With PBEsol, we obtain for V_In^0 (site 1 of 4) in In4Al3Sb7 in Cm (42-atom host supercell, chemical potentials taken from the elemental phases) a formation energy of 1.94 eV.
With r2SCAN, we obtain for In_Cu in stannite Cu2CdGeSe4 (1 of 8 replaced) a substitution energy of 0.97 eV.
With PBEsol, we obtain for BaSrMgIn in F-43m a lowest optical phonon at the zone centre (negative if imaginary) of 71.78 cm⁻¹.
Calculations on Hf_Al^0 in Hf3AlN2 in P6_3/mmc (48-atom host supercell, chemical potentials taken from the elemental phases) with HSE06 (remark: doubtful: it includes the strain energy of another functional's geometry) yield a formation energy of 0.66 eV.
Calculations on Ru3RhPt2 in P3m1 with PBEsol yield a density of states within about 0.4 eV of the Fermi level of 1.061 states/eV per atom.
Calculations on Se substituting for P (6-fold site) in Ca3Al2P4 in C2/c (1 in 16) with r2SCAN yield a substitution energy of 0.24 eV.
Calculations on the (110) surface of Nb4VC5 in C2/m (5.9 Å film) with r2SCAN yield a mean distance to the nearest neighbour of 2.017 Å, a distance between the film's outermost nuclei of 4.958 Å and a shortest distance between two atoms of 1.861 Å.
Calculations on the (001) surface plane of AuSn in Pnma (5.6 Å thick film) with r2SCAN yield a density of states within about 0.4 eV of the Fermi level of 0.484 states/eV per atom.
With r2SCAN+rVV10, we obtain for galena (PbS) in Fm-3m a theoretical widest gap near the Fermi level of 0.585 eV and a theoretical gap between filled and empty levels of 0.585 eV. Experiment gives it a band gap of 0.41 eV (bulk).
Calculations on HfSc5Ru4Ni2 in I4/mmm with MACE-MPA-0 (machine-learned potential) yield a shear modulus (Hill average) of 66.02 GPa, a Young's modulus (Hill average) of 171.1 GPa, a highest zone-centre vibration of the computed cell of 258.7 cm⁻¹, an energy of mixing from Sc3Ru2Ni and Hf3Ru2Ni in the P4/mmm structure of -35.49 meV/atom, a Poisson's ratio (Hill average) of 0.296 and a longitudinal speed of sound in a polycrystal of 5.413 km/s.
Calculations on Ga_Mo in Ba2NbMoO6 in Fm-3m (1 of 4 replaced) with r2SCAN yield a lattice constant a of 8.170 Å, a mean distance from the doped site to its 6 nearest neighbours of 2.050 Å and a change in volume per atom of -1.333 %.
Calculations on a neutral Te-on-Ir antisite in La4IrPdTe2 in P2/m (32-atom cell, from the pure elements) with HSE06 (remark: doubtful: it includes the strain energy of another functional's geometry) yield a formation energy of -2.07 eV.
With LDA, we obtain for V2W2BC3 in Cm (remark: doubtful: it includes the strain energy of another functional's geometry) an energy of mixing from VWB2 and VWC2 in the Amm2 structure of 332.9 meV/atom.
Calculations on V_As^0 (site 2 of 6) in GaAl6PAs6 in R3m (42-atom host supercell, chemical potentials taken from the elemental phases) with HSE06 (remark: doubtful: it includes the strain energy of another functional's geometry) yield a formation energy of 4.63 eV.
With HSE06, we obtain for the (001) surface plane of PbCdOCl2 in P2_1/c (8.9 Å thick film) a mean distance to the nearest neighbour of 2.292 Å, a distance between the film's outermost nuclei of 10.25 Å and a shortest distance between two atoms of 2.027 Å.
With N12, we obtain for the (10-10) surface plane of YNi2CuGa4 in R-3m (4.7 Å thick film) (remark: doubtful: the cells may differ in a second way, such as a distortion that only some of them made, so their differences needn't come from the stated change) a work function of 3.45 eV.